DFT results

According to r²SCAN+rVV10, the band of the twist of CH2 bonded to C and N (one mode per cell) at the reacting site before the step O-Hf(NEtMe)(OH)2* + H2O → O-Hf(OH)3* + HNEtMe (earlier: Hf(NEtMe)4 binds at O-H and loses NEtMe as HNEtMe, then H2O replaces the grafted group's NEtMe with OH, releasing HNEtMe (twice)) on α-cristobalite SiO2(101) with 4.9 single silanols per nm² (1.6 nm² cell) (remark: not checked against measurements) has an infrared intensity (per cell, field normal to the surface) of 2.6 km/mol.
According to LAK on r²SCAN geometries, an O atom (neighbours Zn at 1.86 Å (which has 3 O), Zn at 1.95 Å (4 O), Zn at 2.02 Å (4 O), Zn at 2.12 Å (5 O); 2.69 Å from the defect) at an O vacancy (charge +2; the missing O was bonded to 1 In and 3 Zn; nearest metals Zn at 2.2 Å, Zn at 2.4 Å, Zn at 2.4 Å, In at 2.6 Å and Zn at 3.1 Å) in indium zinc oxide (amorphous, 1 In per 3 Zn) (remark: such values missed their lab check; a learned potential made the glass) has a quadrupole coupling C_Q of ¹⁷O of 3.32 MHz and a field-gradient asymmetry η of 0.74.
According to r²SCAN+rVV10, a surface C atom (bonded to 3 C, and to Cl of the adsorbate; 0.1 Å above the adsorbate-free surface's top heavy atom) beside reacted BCl3 (split into BCl2 (on C) and Cl (on C)) on diamond(100)-2×1, clean, symmetric-dimer model (adsorbate coverage of 0.99 per nm²) (remark: other products may be lower) has a shortest bond length C-C of 1.53 Å, a longest bond length C-C of 1.65 Å and a bond length C-Cl (to the adsorbate) of 1.79 Å.
According to r²SCAN+rVV10//rev-vdW-DF2, *CCOH → *CCO + *H on the Al/Ru-terminated RuAl(110) facet (remark: the same calculation in rev-vdW-DF2 missed its lab check; the slab's lower magnetic state isn't used) has an activation barrier from the adsorbed reactant of 0.95 eV.
According to HSE06, Sc on Hf's site next to Zr on Hf's site in HfO2 (space group Pca21) (charge 0, spin 1/2, about C1 symmetry, nucleus: O with 3 Hf at 2.02 to 2.21 Å, 2.59 Å from the atom with the most spin) (remark: the electron may be partly the host's own) has an isotropic ¹⁷O hyperfine coupling a of -12.9 MHz, an axial ¹⁷O hyperfine coupling b (A∥ = a + 2b) of -13.4 MHz, a quadrupole coupling eQVzz/h of ¹⁷O of 2.06 MHz, a field-gradient asymmetry η of 0.66, a net spin on the atom (in its Voronoi cell) of 0.076 electrons and a net s spin on the atom (in its PAW sphere) of 0.002 electrons.
According to PBEsol ΔSCF on r²SCAN geometries, a chlorine-on-selenium substitution next to a rhenium-on-tungsten substitution (Cl_{Se}–Re_{W}) in 2H-WSe₂ (2H polytype, at the measured lattice, charge 0, atom: Se with 1 Re at 2.44 Å and 2 W at 2.52 Å, 2.4 Å from the defect) (remark: such values missed their lab check, which had only other elements) has a core-level Se 3d binding-energy shift (relative to the perfect crystal) of 0.12 eV.
At the LAK on r²SCAN geometries level, the O atom (of those within 4 Å) whose 1s level changes most at an O vacancy holding two H (charge 0) in indium zinc oxide (amorphous, 1 In per 5 Zn) (remark: such values missed their lab check; a learned potential made the glass) shows a size of the quadrupole coupling C_Q of ¹⁷O (mean over 6 sites) of 3.47 MHz, a size of the quadrupole coupling C_Q of ¹⁷O (lowest of 6 sites) of 2.09 MHz, a size of the quadrupole coupling C_Q of ¹⁷O (highest of 6 sites) of 4.29 MHz and a scatter (1σ) of the size of the quadrupole coupling C_Q of ¹⁷O (over 6 sites) of 0.96 MHz.
At the rev-vdW-DF2//r²SCAN+rVV10 level, the reaction Cl(g) → Cl(surface) on Rh(100) surface carrying 20.9 adsorbed chlorine atoms per nm², with no termination before adsorption (periodic surface cell, 1.15 nm² in area) (remark: r2SCAN+rVV10 missed its lab check; a rebuilt layer, which a real surface needn't reach; r2SCAN+rVV10's magnetism here may be an artefact) shows a mean reaction energy (from zero up to this coverage) of -2.59 eV.
According to B2GP-PLYP-D3(BJ)//ωB97X-D3(BJ), the gas-phase ion-pair formation e⁻ + SeCl(NHtBu) → SeCl⁻ + NHtBu⁺ (rearranged) + e⁻ (remark: not checked against measurements) has a thermochemical threshold energy at 0 K of 5.11 eV.
According to HISS, a niobium-on-gallium substitution (Nb_{Ga}) in β-Ga₂O₃ (space group C2/m) (Ga site surrounded by 6 O atoms averaging 2.00 Å away, m_tot(q = +2) = 0 μB, m_tot(q = +1) = 1 μB) (remark: such barriers missed their lab check, and real ones can be far lower) has a classical capture barrier from the configuration-coordinate curves (electron capture at charge +2) of 0.10 eV and a Marcus capture barrier (electron capture at charge +2) of 0.11 eV.
According to LDA, layered hexagonal (held flat) AlN with Sr on 8.33% of the cation sites and Si on 8.33% of the cation sites (stress-free, one quasi-random Al40Sr4Si4N48 cell) (remark: not checked against measurements) has an energy relative to the wurtzite phase of 268.4 meV per formula unit.
According to B2GP-PLYP-D3(BJ)//ωB97X-D3(BJ), the gas-phase electron-impact process Co(CO)(NO)·thf + e⁻ → Co(CO)(NO)⁺ + thf + 2 e⁻ (thf: tetrahydrofuran) (remark: not checked against measurements) has a thermochemical threshold energy at 0 K of 7.76 eV.